First-principles data

* orthorhombic Ga₂PdLa₅ (space group No. 55): r²SCAN interband ε2 (3 eV) 7.7, interband ε2 (5 eV) 6.2
* LiYOSe (space group P4/nmm): r²SCAN electron density of states mass 2.8 m_e, effective density of conduction states at 300 K 1.2e+20 per cm³, distance to the next conduction band 0.00 eV, hole mass 0.71 m_e, hole density of states mass 3.6 m_e, effective density of valence states at 300 K 1.7e+20 per cm³